## GaMg7 in P-3m1, no spin
r2SCAN results
calculated bandgap energy: 0.0 eV

## GaIn2Te4Tl in I222
G0W0 with spin-orbit coupling results
calculated bandgap energy: 0.7 eV